Simulation summary

At the r²SCAN shifted to the HSE06 gap level, monoclinic MnGa2S4 in Pm shows a calculated absorption edge offset above E_g of 0.87 eV, an optical absorption edge at 10 μm⁻¹ (direct transitions only) of 3.68 eV, an optical absorption coefficient for vertical transitions at a wavelength of 589 nm of 0.00 per μm and a photovoltaic efficiency limit of a 0.5 μm film from direct optical transitions of 9.0 %. At the r2SCAN level, monoclinic CuAu3Ge in P2_1/m shows a Fermi-level density of states of 0.26 per eV per atom. At the r2SCAN level, cubic Y3AuN in Pm-3m shows a wavelength of the reflectance dip of 670 nm and a R at the reflectance dip of 33 %. At the r2SCAN level, rhombohedral LaPt4Zn2Al in R-3m shows a colour parameter L* of 84, a CIELAB a* of -1, a CIE 1976 b* coordinate of 11 and a CIELAB chroma C* of 11.